Calculated properties

According to ωB97X-D3(BJ), the product complex of the gas-phase ligand exchange Pt(CH3)2(cod) + AlH(CH3)2 → PtH(CH3)(cod) + Al(CH3)3 (singlet; cod: 1,5-cyclooctadiene) has a S − ΣS(free reactants) at 298 K, 1 bar of -173.5 J/(mol K), a bond length d_Pt–Al of the additional bond between the two reacting species of 2.82 Å, a Pt-Al Mayer bond order (extra bond between the reactants) of 0.20 and a net Hirshfeld charge on the first reactant moiety of 0.15 e. According to ωB97X-D3(BJ), the reactant complex of the gas-phase abstraction Ga(C2H5)3 + O → Ga(C2H4)(C2H5)2 + OH (triplet) has a S − ΣS(free reactants) at 298 K, 1 bar of -103.6 J/(mol K), a bond length d_Ga–O of the additional bond between the two reacting species of 1.83 Å, a Ga-O Mayer bond order (extra bond between the reactants) of 1.01, a net Hirshfeld charge on the first reactant moiety of 0.31 e and an α minus β electron population on the first reactant's atoms of 1.04. At the ωB97X-D3(BJ) level, the product complex in the NiCl + GeH₃Cl abstraction channel of the gas-phase NiCl₂ + GeH₃ reaction (2S+1 = 2) shows a S − ΣS(free reactants) at 298 K, 1 bar of -136.7 J/(mol K), a bond length d_Ni–Ge of the additional bond between the two reacting species of 2.41 Å, a Ni-Ge Mayer bond order (extra bond between the reactants) of 0.43, a bond length d_Ni–H of the additional bond between the two reacting species of 1.67 Å, a Ni-H Mayer bond order (extra bond between the reactants) of 0.34 and a net Hirshfeld charge on the first reactant moiety of -0.34 e. According to ωB97X-D3(BJ), the reactant complex of the gas-phase oxidative addition Rh(hfac)(CO) + HCl → RhH(hfac)Cl(CO) (singlet; hfac: hexafluoroacetylacetonate) has a S − ΣS(free reactants) at 298 K, 1 bar of -141.4 J/(mol K) and a net Hirshfeld charge on the first reactant moiety of -0.21 e. According to ωB97X-D3(BJ), the product complex for the gas-phase ligand-exchange reaction WOF₄ + SiCl(CH₃)₃ → WOClF₃ + SiF(CH₃)₃ (multiplicity: singlet) has a S − ΣS(free reactants) at 298 K, 1 bar of -150.5 J/(mol K) and a net Hirshfeld charge on the first reactant moiety of -0.14 e. According to ωB97X-D3(BJ), the product complex of the gas-phase abstraction Ni(tmeda)Cl2 + NH2 → Ni(CH3N(CH2)CH2CH2N(CH3)CH3)Cl2 + NH3 (doublet; tmeda: tetramethylethylenediamine) (remark: spin-contaminated) has a S − ΣS(free reactants) at 298 K, 1 bar of -146.7 J/(mol K), a bond length d_Ni–N of the additional bond between the two reacting species of 2.10 Å, a Ni-N Mayer bond order (extra bond between the reactants) of 0.44, a net Hirshfeld charge on the first reactant moiety of -0.07 e and an α minus β electron population on the first reactant's atoms of 0.95. According to ωB97X-D3(BJ), the reactant complex of the gas-phase ligand exchange Nb(N(CH3)2)5 + AlH(CH3)2 → NbH(N(CH3)2)4 + Al(N(CH3)2)(CH3)2 (multiplicity: singlet) has a S − ΣS(free reactants) at 298 K, 1 bar of -233.5 J/(mol K), a bond length d_Nb–C of the additional bond between the two reacting species of 2.65 Å, a Nb-C Mayer bond order (extra bond between the reactants) of 0.46 and a net Hirshfeld charge on the first reactant moiety of 0.25 e. At the ωB97X-D3(BJ) level, the reactant complex of the gas-phase ligand exchange WH3Cl3 + BH3 → WH4Cl2 + BH2Cl (singlet) shows a S − ΣS(free reactants) at 298 K, 1 bar of -145.6 J/(mol K), a bond length d_W–B of the additional bond between the two reacting species of 2.14 Å, a W-B Mayer bond order (extra bond between the reactants) of 0.65, a bond length d_W–H of the additional bond between the two reacting species of 2.06 Å, a W-H Mayer bond order (extra bond between the reactants) of 0.23 and a bond length d_H–B of the additional bond between the two reacting species of 1.30 Å. At the ωB97X-D3(BJ) level, the reactant complex of the gas-phase protolysis Ti(NH2)CpCl2 + NH3 → Ti(NH2)2CpCl + HCl (singlet) shows a S − ΣS(free reactants) at 298 K, 1 bar of -150.0 J/(mol K) and a net Hirshfeld charge on the first reactant moiety of -0.24 e. According to ωB97X-D3(BJ), an intermediate along the protonolysis pathway PtF₆(g) + HI(g) → PtF₅I(g) + HF(g) (triplet, whose only reacting bonds are the old Pt-F and the new H-F) has a S − ΣS(free reactants) at 298 K, 1 bar of -102.8 J/(mol K), a r(F-I) for the shorter additional inter-reactant bond of 2.44 Å, a bond order (Mayer) of the shorter extra fluorine–iodine bond joining the two reactants of 0.31, a length of the longer additional bond between the reactants (F-I) of 2.46 Å, a F–I Mayer bond order (longer extra bond linking the reactants) of 0.29 and a bond length d_F–H of the additional bond between the two reacting species of 1.62 Å. At the ωB97X-D3(BJ) level, the reactant complex for gas-phase abstraction from Hf(CH₃O)₄ by atomic oxygen to give Hf(CH₃O)₃(HCHO) and OH (triplet multiplicity) shows a S − ΣS(free reactants) at 298 K, 1 bar of -99.4 J/(mol K), a bond length d_Hf–O of the additional bond between the two reacting species of 2.30 Å, a Hf-O Mayer bond order (extra bond between the reactants) of 0.34, a length of the additional O–O bond between the two reactants of 2.10 Å, a Mayer bond index of the additional O–O bond between the reactant fragments of 0.37 and a net Hirshfeld charge on the first reactant moiety of 0.05 e. At the ωB97X-D3(BJ) level, an intermediate in the gas-phase ligand metathesis Hf(CH₃O)₄ + AlCl₃ → Hf(CH₃O)₃Cl + Al(CH₃O)Cl₂ (singlet, with both the reactant and the product bonds) shows a S − ΣS(free reactants) at 298 K, 1 bar of -178.5 J/(mol K) and a net Hirshfeld charge on the first reactant moiety of 0.16 e. At the ωB97X-D3(BJ) level, the reactant complex for gas-phase abstraction from RuH₂(PF₃)₄ by atomic hydrogen to give RuH(PF₃)₄ and H₂ (2S+1 = 2) shows a S − ΣS(free reactants) at 298 K, 1 bar of -55.4 J/(mol K), a net Hirshfeld charge on the first reactant moiety of -0.01 e and an α minus β electron population on the first reactant's atoms of 0.02. At the ωB97X-D3(BJ) level, the reactant complex of the gas-phase oxidative addition Cu(hfac) + H2O → CuH(hfac)(OH) (singlet; hfac: hexafluoroacetylacetonate) shows a S − ΣS(free reactants) at 298 K, 1 bar of -123.2 J/(mol K) and a net Hirshfeld charge on the first reactant moiety of -0.17 e. According to ωB97X-D3(BJ), the reactant complex of the gas-phase oxidative addition MoI4 + H2O → MoH(OH)I4 (triplet) has a S − ΣS(free reactants) at 298 K, 1 bar of -124.1 J/(mol K), a net Hirshfeld charge on the first reactant moiety of -0.15 e and an α minus β electron population on the first reactant's atoms of 1.97. At the ωB97X-D3(BJ) level, the pre-reaction complex of the gas-phase ligand exchange Ga(C₂H₅)F₂ + Zn(C₂H₅)₂ → Ga(C₂H₅)₂F + Zn(C₂H₅)F (multiplicity: singlet) shows a S − ΣS(free reactants) at 298 K, 1 bar of -182.5 J/(mol K), a bond length d_Ga–C of the additional bond between the two reacting species of 2.60 Å, a Ga-C Mayer bond order (extra bond between the reactants) of 0.17 and a net Hirshfeld charge on the first reactant moiety of -0.02 e.